Computed values

1. Tl2AgCeCl6 (P21/c, no. 14): r2SCAN+U magnetic moment on the cerium atom 0.99 μ_B
2. AcNpTiO6 (P312, no. 149): r2SCAN+U magnetic moment on the neptunium atom 1.82 μ_B, magnetic moment on the oxygen atom -0.03 μ_B
3. MnFe3Rh12 (P4/mmm, no. 123): DFT-r2SCAN magnetic moment on the manganese atom -3.76 μ_B
4. CoIrPd (I4mm, no. 107): DFT-r2SCAN magnetic moment on the cobalt atom 2.24 μ_B, magnetic moment on the iridium atom 0.78 μ_B, magnetic moment on the palladium atom 0.37 μ_B
5. YSc5 (R32, no. 155): DFT-r2SCAN magnetic moment on the yttrium atom 0.31 μ_B
6. TaNb2VTe8 (R3m, no. 160): r2SCAN+rVV10 magnetic moment on the tantalum atom 0.45 μ_B, magnetic moment on the vanadium atom 1.33 μ_B
7. Mn5GaSe8 (F-43m, no. 216): DFT-r2SCAN magnetic moment on the gallium atom 0.06 μ_B
8. Ti2CrCo (Fm-3m): DFT-r2SCAN magnetic moment on the titanium atom -0.56 μ_B, magnetic moment on the chromium atom 2.44 μ_B, magnetic moment on the cobalt atom 1.49 μ_B